According to PBE0-D3(BJ)/SMD//B3LYP-D4, Si(CH₃)₂(OH)–OSi(OH)₃ + H₃O⁺(aq) (Si–O acid hydrolysis, low-k OSG cluster model) (3 further explicit waters, etchant at 1 mol/L, associative path) (remark: this method missed its lab check; probably too high, as the hydronium must stay beside the bond) has a relative Gibbs energy of the pre-reactive complex (25 °C, separated reactants as zero) of 13.5 kJ/mol, a free energy ΔG of the reaction intermediate referenced to infinitely separated reactants (adduct, 25 °C) of 90.2 kJ/mol, a G_rel(TS2) at 25 °C (Si–O bond rupture, isolated reactants = 0) of 101.9 kJ/mol and a relative Gibbs energy of the post-reaction complex (25 °C, separated reactants as zero) of 45.1 kJ/mol.